Simulation summary

cubic La2O3 (Ia-3), interstitial F by HSE06 → distance from the F atom to its nearest neighbour, La (charge -1) 2.48 Å